Calculated properties

## Ti4Co (I4/m), (100) surface, 14.0 Å film
HSE06 results
calculated band gap: 0.0 eV

## Au₃Ag (I4/mmm), (100) face, film 8.1 angstroms in thickness
HSE06 results
calculated band gap: 0.0 eV